Calculated properties

crystal; functional; specific interfacial energy [J/m²]
cadmium sulfide (0001) covered by HfNi₂Ga; DFT (r2SCAN); -1.11
zinc oxide (0001) covered by hafnium trialuminide; DFT (r2SCAN); -3.48
c-BN (001) covered by Be₅Au; DFT (r2SCAN); 1.72
β-Ga₂O₃ (2̄01) covered by LaGa₂; DFT (r2SCAN); -1.37